DFT results

DFT (r2SCAN) gives La on Hf's site next to a vacancy of O in monoclinic HfO2 (space group P21/c) (on the O site with 3 Hf neighbours at a mean 2.08 Å, net spin 0 μB at charge +1 and 1 μB at charge 0) (remark: such energies were too low in their lab check) a vertical emission energy if radiative (electron capture at charge +1) of 0.24 eV and a vertical photoionization energy (electron release from charge 0) of 2.57 eV.